{"formula": "Sr2Si2S5O", "sg": "I4/mmm", "xc": "WC", "remark": "doubtful: it includes the strain energy of another functional's geometry", "energy relative to the composition-weighted average of SrSiO3 and SrSiS3 in their Pm-3m forms [meV per atom]": 50.34}